Simulation summary

DFT-LDA run on NiPt intermetallic (space group R-3m), (11-20) face, 6.7 Å film finished: surface energy = 2.55 J/m2
PET-OMAD-S (machine-learned potential) run on vacancy-ordered double perovskite rubidium hexachlorostannate(IV), (1 1 1) face, 17.5 Å film finished: surface energy = 0.05 J/m2
revPBE run on HfNi4As2 (hafnium nickel arsenide) (space group P4_2/mnm), (0 0 1) face, 9.4 Å film (remark: doubtful: it includes the strain energy of another functional's geometry) finished: surface energy = 1.48 J/m2
DFT (PBE) run on Pb2O3 (space group P21/c), (010) surface, 5.8 Å film finished: surface energy = 0.40 J/m2
DFT (PBEsol) run on Bi2O2Se (bismuth oxyselenide) (space group I4/mmm), (1 0 0) face, 3.9 Å film finished: surface energy = 0.44 J/m2
PET-OMat-S (machine-learned potential) run on NbRh intermetallic (space group P4/mmm), (1 1 0) face, 4.0 Å film finished: surface energy = 2.31 J/m2
DFT (PBEsol) run on cristobalite-type germanium oxide (space group P4_12_12), (1 0 0) face, 7.4 Å film finished: surface energy = 0.41 J/m2
PW91 run on Sc5AlN6 (scandium aluminum nitride) (space group C2/m), (1 0 0) face, 6.7 Å film (remark: doubtful: it includes the strain energy of another functional's geometry) finished: surface energy = 1.06 J/m2
PET-OMAD-S (machine-learned potential) run on ZrPtSi (space group F-43m), (110) surface, 6.5 Å film finished: surface energy = 2.06 J/m2
r2SCAN meta-GGA run on In2GaAs3 (indium gallium arsenide) (space group P3m1), (11-20) face, 8.5 Å film finished: surface energy = 0.55 J/m2
SevenNet-l3i5 (machine-learned potential) run on SiO2 (silicon dioxide) (space group I4_1/amd), (1 0 0) face, 3.5 Å film finished: surface energy = 0.76 J/m2; vs measured: SiO2 (phase not stated): mean surface energy 0.2577 J/m² (powder, filler surface in air, sum of dispersion and polar components, gravimetric wetting measurement)
AM05 run on PdBiSb (space group P-1), (001) surface, 19.0 Å film finished: surface energy = 0.45 J/m2
DFT-LDA run on MoGeSi (space group I4mm), (1 1 0) face, 6.9 Å film (remark: doubtful: it includes the strain energy of another functional's geometry) finished: surface energy = 2.30 J/m2
MACE-MPA-0 (machine-learned potential) run on TiO (space group P-6m2), (11-20) surface, 4.2 Å film finished: surface energy = 1.36 J/m2
r2SCAN+rVV10 run on YScN2 (yttrium scandium nitride) (space group P4/mmm), (1 1 0) face, 9.5 Å film (remark: doubtful: it includes the strain energy of another functional's geometry) finished: surface energy = 1.27 J/m2
r2SCAN meta-GGA run on MoFe2B4 (molybdenum iron boride) (space group Immm), (0 0 1) face, 18.7 Å film (remark: doubtful: it includes the strain energy of another functional's geometry) finished: surface energy = 2.08 J/m2
optB86b-vdW run on NiO (nickel monoxide) (space group Fm-3m), (1 1 0) face, 5.7 Å film (remark: doubtful: it includes the strain energy of another functional's geometry) finished: surface energy = 1.12 J/m2
DFT-LDA run on tetragonal moly disilicide, (0 0 1) face, 3.9 Å film finished: surface energy = 2.62 J/m2
DFT (PBEsol) run on ScInN2 (scandium indium nitride) (space group R-3m), (11-20) face, 6.6 Å film (remark: doubtful: it includes the strain energy of another functional's geometry) finished: surface energy = 2.06 J/m2
DFT (PBE) run on Ti2SiGe (space group C2/m), (0 1 0) face, 3.6 Å film (remark: doubtful: it includes the strain energy of another functional's geometry) finished: surface energy = 1.44 J/m2
DFT (PBE) run on SnGeSeTe (space group R3m), (11-20) face, 4.2 Å film finished: surface energy = 0.16 J/m2
DFT (PBEsol) run on ThTl3 intermetallic (space group Pm-3m), (1 1 1) face, 11.0 Å film finished: surface energy = 0.77 J/m2
rSCAN run on Al2PAs (space group R3m), (11-20) face, 7.9 Å film (remark: doubtful: it includes the strain energy of another functional's geometry) finished: surface energy = 0.92 J/m2
rigid-ion Morse (force field) run on MgZnO2 (space group Pmn21), (100) surface, 6.6 Å film finished: surface energy = 1.27 J/m2
SevenNet-l3i5 (machine-learned potential) run on Pd4S (tetrapalladium sulfide) (space group P-42_1c), (0 0 1) face, 8.3 Å film finished: surface energy = 1.04 J/m2
DFT (PBE) run on Heusler MnCo2Si, (1 1 0) face, 5.9 Å film (remark: doubtful: it includes the strain energy of another functional's geometry) finished: surface energy = 2.33 J/m2
PET-OMat-S (machine-learned potential) run on WC-type molybdenum monophosphide, (11-20) face, 6.4 Å film finished: surface energy = 2.27 J/m2
r2SCAN meta-GGA run on Ta2Nb2CN3 (space group C2/m), (0 1 0) face, 6.0 Å film (remark: doubtful: it includes the strain energy of another functional's geometry) finished: surface energy = 2.87 J/m2
DFT (PBEsol) run on MoC (molybdenum monocarbide) (space group F-43m), (1 1 0) face, 11.5 Å film finished: surface energy = 2.00 J/m2
DFT (PBE) run on Nb2As3P (space group C2/m), (1 0 0) face, 4.6 Å film finished: surface energy = 0.86 J/m2
DFT (PBE) run on matlockite-type SrFBr (space group P4/nmm), (100) surface, 4.2 Å film finished: surface energy = 0.22 J/m2
MACE-MPA-0+D3(BJ) (machine-learned potential) run on Li4SrN2 (space group I41/amd), (110) surface, 5.3 Å film finished: surface energy = 1.40 J/m2